crystal	method	remark	result
KTbS2(0001)/CaF2(111) interface	r2SCAN+rVV10 with HSE06 band edges	4f levels left out	ΔEv (KTbS2 relative to CaF2) 7.34 eV; ΔEc (KTbS2 relative to CaF2) 0.99 eV
P21/c Ba3P14(010) on Pm-3m SrTiO3(110)	r2SCAN+rVV10 with HSE06 band edges	-	ΔEv (Ba3P14 relative to SrTiO3) 1.81 eV; ΔEc (Ba3P14 relative to SrTiO3) 0.91 eV
AlInAs2(112) [zincblende (110)]/AlInP2(100) [zincblende (110)] interface, fit 3	r2SCAN+rVV10	not checked against measurements	ΔEv (AlInAs2 relative to AlInP2) 0.47 eV; ΔEc (AlInAs2 relative to AlInP2) -0.20 eV
F-43m AlAs(110) on F-43m GaP(110)	r2SCAN+rVV10 with dielectric-dependent hybrid r2SCAN band edges	-	ΔEv (AlAs relative to GaP) -0.03 eV
ZnSe(110)/GaP(110) interface	r2SCAN+rVV10 with dielectric-dependent hybrid r2SCAN band edges	-	ΔEv (ZnSe relative to GaP) -0.66 eV
CaF2(110)/CsBr(110) interface	r2SCAN+rVV10 with HSE06 band edges	-	ΔEv (CaF2 relative to CsBr) -2.52 eV; ΔEc (CaF2 relative to CsBr) 1.41 eV
CaO(100)/cubic PbTiO3(100) interface	r2SCAN+rVV10 with HSE06 band edges	-	ΔEv (CaO relative to PbTiO3) -1.30 eV; ΔEc (CaO relative to PbTiO3) 1.31 eV
P212121 BaSiO3(001) on P21212 As2SO6(001)	r2SCAN+rVV10 with HSE06 band edges	-	ΔEv (BaSiO3 relative to As2SO6) 0.05 eV; ΔEc (BaSiO3 relative to As2SO6) 0.79 eV
P-421m AgYTe2(100) on P2/c ZnWO4(010)	r2SCAN+rVV10 with HSE06 band edges	-	ΔEv (AgYTe2 relative to ZnWO4) 3.55 eV; ΔEc (AgYTe2 relative to ZnWO4) 0.64 eV
I-42d CdSnP2(110) on F-43m InP(110)	r2SCAN+rVV10	not checked against measurements	ΔEv (CdSnP2 relative to InP) 0.05 eV; ΔEc (CdSnP2 relative to InP) -0.17 eV
KZnF3(100)/AgScO2(01-12) interface	r2SCAN+rVV10 with HSE06 band edges	-	ΔEv (KZnF3 relative to AgScO2) -2.41 eV; ΔEc (KZnF3 relative to AgScO2) 0.44 eV
AlInP2(100) [zincblende (110)]/TaVO5(100) interface	r2SCAN+rVV10 with HSE06 band edges	-	ΔEv (AlInP2 relative to TaVO5) 3.01 eV; ΔEc (AlInP2 relative to TaVO5) 1.70 eV
Pnma GeSe(100) on Pmn21 Cu3AsS4(010)	r2SCAN+rVV10 with HSE06 band edges	-	ΔEv (GeSe relative to Cu3AsS4) 0.35 eV; ΔEc (GeSe relative to Cu3AsS4) 0.71 eV
ZrGeO4(001)/SiC2N4(100) interface	r2SCAN+rVV10 with HSE06 band edges	-	ΔEv (ZrGeO4 relative to SiC2N4) -1.44 eV; ΔEc (ZrGeO4 relative to SiC2N4) -1.18 eV
KPrS2(10-14)/ScTaO4(110) interface	r2SCAN+rVV10 with HSE06 band edges	4f levels left out	ΔEv (KPrS2 relative to ScTaO4) 2.31 eV; ΔEc (KPrS2 relative to ScTaO4) -0.41 eV
Fd-3m Si(110) on P-4m2 InGaP2(112) [zincblende (110)], fit 2	r2SCAN+rVV10 with HSE06 band edges	not checked against measurements	ΔEv (Si relative to InGaP2) 0.05 eV; ΔEc (Si relative to InGaP2) -0.62 eV
C2221 BaNb2O6(021) on P-4m2 Ga2AsP(001) [zincblende (100)]	r2SCAN+rVV10 with HSE06 band edges	-	ΔEv (BaNb2O6 relative to Ga2AsP) -4.20 eV; ΔEc (BaNb2O6 relative to Ga2AsP) -1.62 eV
I-42d ZnGeP2(110) on I-42d AgGaS2(110)	r2SCAN+rVV10 with dielectric-dependent hybrid r2SCAN band edges	this method missed its lab check	ΔEv (ZnGeP2 relative to AgGaS2) 0.95 eV; ΔEc (ZnGeP2 relative to AgGaS2) 0.17 eV
Se(10-10)/La2O2S(01-11) interface	r2SCAN+rVV10 with HSE06 band edges	-	ΔEv (Se relative to La2O2S) 0.63 eV; ΔEc (Se relative to La2O2S) -1.87 eV
AlGaAs2(100) [zincblende (110)]/Bi2O2Se(103) interface	r2SCAN+rVV10 with HSE06 band edges	-	ΔEv (AlGaAs2 relative to Bi2O2Se) 0.72 eV
GaSb(110)/Ca2SiO4(100) interface	r2SCAN+rVV10 with HSE06 band edges	-	ΔEv (GaSb relative to Ca2SiO4) 2.51 eV; ΔEc (GaSb relative to Ca2SiO4) -2.80 eV
YF3(010)/Na4OI2(001) interface	r2SCAN+rVV10 with HSE06 band edges	-	ΔEv (YF3 relative to Na4OI2) -5.29 eV; ΔEc (YF3 relative to Na4OI2) 1.30 eV
InGaAs2(001) [zincblende (100)]/MgGeP2(001) interface	r2SCAN+rVV10	not checked against measurements	ΔEv (InGaAs2 relative to MgGeP2) 0.67 eV; ΔEc (InGaAs2 relative to MgGeP2) -0.78 eV
F-43m BeTe(110) on F-43m InP(110)	r2SCAN+rVV10 with HSE06 band edges	-	ΔEv (BeTe relative to InP) 0.03 eV